Calculated properties

Task: estimate the WC result for a neutral aluminum antisite on the gold site in Al1 Au2 Mg3 Y3 (P6̄2m) (27-atom cell, from the pure elements) (remark: doubtful: it includes the strain energy of another functional's geometry).
Answer: formation energy 1.13 eV

Task: estimate the SOGGA result for substitutional tungsten on the indium site in B1 InP (12.5% W).
Answer: mean density of states in a window of roughly ±0.4 eV centred on EF 0.466 states/eV per atom

Task: estimate the hybrid DFT (HSE06) result for the (110) surface of LaIr2Al3 (Cmcm) (6.2 Å film) (remark: doubtful: it includes the strain energy of another functional's geometry).
Answer: surface formation energy 1.65 J/m^2

Task: estimate the DFT (r2SCAN) result for the (110) surface of CoNiCu3Al5 (P4mm) (4.1 Å film).
Answer: net magnetic moment μ 0.12 μ_B/atom

Q: What does DFT-PBEsol give for Ag1 Cu4 Ni3 (Pmm2)?
A: The longitudinal wave velocity of the polycrystalline aggregate is 5.290 km s⁻¹, the polycrystalline transverse sound velocity is 2.634 km s⁻¹ and the θD from elastic constants is 388.6 K.

Q: What does rev-vdW-DF2 give for CsCl-type LaIn (Pm3̄m)?
A: The mean density of states in a window of roughly ±0.4 eV centred on EF is 0.785 states/eV per atom.

Task: estimate the DFT-PBEsol result for substitutional nickel on the chromium site in As1 Cr1 Fe1 (P6̄2m) (1 in 9) (remark: not the ground state).
Answer: mean density of states in a window of roughly ±0.4 eV centred on EF 1.040 states/eV per atom, spin polarization P close to the Fermi level 22.07 %, net spin magnetic moment per cell 17.37 μ_B and max. atomic spin moment ms 2.133 μ_B

Q: What does r2SCAN+rVV10 give for substitutional gallium on the zinc site in Co2 Y2 Zn1 (P4/mbm) (1 in 6) (remark: doubtful: it includes the strain energy of another functional's geometry)?
A: The substitution energy E_sub is -2.17 eV.

Q: What does hybrid DFT (HSE06) give for Ac1 C1 F1 N2 (P2₁/m)?
A: The volume is 14.7 Å³ per atom.

Q: What does PET-MAD-S 1.6 (machine-learned potential) give for Ta substituting for Y in Y3AlO (Pm-3m) (1 in 24)?
A: The substitution energy E_sub is 1.75 eV.

Task: estimate the hybrid DFT (HSE06) result for Pd14 Sc1 Zn1 (P4/mmm).
Answer: C33 176.4 GPa, C44 78.81 GPa and Poisson's ratio (Voigt–Reuss–Hill average) 0.395

Q: What does DFT (r2SCAN) give for Te substituting for S (site 6 of 7) in Ag4CdGe2S7 (Cc) (1 in 14)?
A: The substitution energy E_sub is 0.61 eV.

Task: estimate the HSE06+D3(BJ) result for TiNbSe (P4/nmm) (remark: doubtful: it includes the strain energy of another functional's geometry).
Answer: E_f -0.87 eV/atom

Task: estimate the DFT-PBEsol result for Ag1 Cu4 (P4/nmm).
Answer: volume 12.4 Å³ per atom

Task: estimate the optB88-vdW result for ordered NbAs₀.₅P₀.₅ (Cm).
Answer: mean density of states in a window of roughly ±0.4 eV centred on EF 0.316 states/eV per atom

Task: estimate the DFT (r2SCAN) result for a (001)-oriented Ir2 Si1 Zr1 surface (Cmcm) (13.8 Å film).
Answer: mean density of states in a window of roughly ±0.2 eV centred on EF 0.640 states/eV per atom

Task: estimate the DFT-PBEsol result for a (010)-oriented Ag1 Cs2 Cu1 O4 surface (Amm2) (13.0 Å film).
Answer: ionization energy 3.74 eV

Q: What does DFT (LDA) give for F8 Li1 Na1 Y2 (Cmcm)?
A: The computed largest eigenvalue gap in the neighborhood of the Fermi level is 7.176 eV and the computed E_LUMO − E_HOMO is 7.176 eV.

Q: What does mBEEF give for substitutional aluminum on the lithium site in Li1 Ni2 P2 (I4/mmm) (1 in 5)?
A: The mean density of states in a window of roughly ±0.4 eV centred on EF is 0.449 states/eV per atom.

Q: What does rMS-RPBEl give for Fe11Si (Cmmm)?
A: The net magnetic moment μ is 1.97 μ_B/atom.

Task: estimate the SevenNet-l3i5 (machine-learned potential) result for Cu4ZnCdO8 (F-43m).
Answer: volume 11.2 Å³ per atom

Q: What does hybrid DFT (HSE06) give for a (112̄0)-oriented Sc1 Se2 Y1 surface (R3m) (5.7 Å film)?
A: The E_vac − EF is 3.06 eV.

Task: estimate the DFT-PBEsol result for the (010) surface of ScBi3S6 (P21/m) (7.7 Å film).
Answer: mean NN distance 2.558 Å, geometric slab thickness excluding atomic radii 6.780 Å and separation of the closest pair of atoms 2.414 Å

Q: What does hybrid DFT (HSE06) give for Al1 H6 Li1 Rb2 (Fm3̄m)?
A: The computed largest eigenvalue gap in the neighborhood of the Fermi level is 3.286 eV and the computed E_LUMO − E_HOMO is 3.286 eV.

Task: estimate the DFT (r2SCAN) result for a neutral Te-on-Ti antisite in a sheet of GeTiTe3 (30-atom cell).
Answer: geometric thickness (center to center of the outermost atoms) 3.727 Å, average displacement of first-nearest-neighbor atoms away from the defect site 0.178 Å and maximum displacement of a host atom from its unrelaxed position 0.194 Å

Task: estimate the PBEsol+D3(BJ) result for a neutral aluminum antisite on the arsenic site (site 4 of 7) in ordered AlAs₀.₈₇₅Sb₀.₁₂₅ (Cm) (32-atom cell) (remark: doubtful: the moment doesn't fit the electron count, so bands are partly filled on this k-mesh).
Answer: net spin magnetic moment per cell 1 μ_B and max. atomic spin moment ms 0.075 μ_B

Task: estimate the HSE12s result for a neutral vacant scandium site (13-fold site) in Ge2 Sc3 (R3̄) (30-atom cell).
Answer: mean density of states in a window of roughly ±0.4 eV centred on EF 0.389 states/eV per atom

Task: estimate the r2SCAN+SOC result for a (110)-oriented C2 Pt1 U2 surface (I4/mmm) (4.9 Å film).
Answer: net magnetic moment μ 0.73 μ_B/atom

Task: estimate the DFT (r2SCAN) result for a neutral vacant fluorine site (3-fold site) in F5 Ni1 Sc1 (C2/c) (28-atom cell, from the pure elements) (remark: not the ground state).
Answer: formation energy 5.05 eV

Task: estimate the DFT-PBEsol result for a (001)-oriented Rb1 Sb1 surface (P2₁2₁2₁) (6.4 Å film).
Answer: ionization energy 2.34 eV

Task: estimate the DFT (r2SCAN) result for a (010)-oriented As2 Co1 Rh1 surface (P2₁/m) (3.5 Å film) (remark: doubtful).
Answer: mean density of states in a window of roughly ±0.2 eV centred on EF 0.605 states/eV per atom

Q: What does r2SCAN+D3(BJ) give for a nanosheet of Hf1 Se4 V1 (P2₁/m) (2 layers)?
A: The mean density of states in a window of roughly ±0.2 eV centred on EF is 0.358 states/eV per atom, the spin polarization P close to the Fermi level is 70.79 % and the max. atomic spin moment ms is 1.368 μ_B.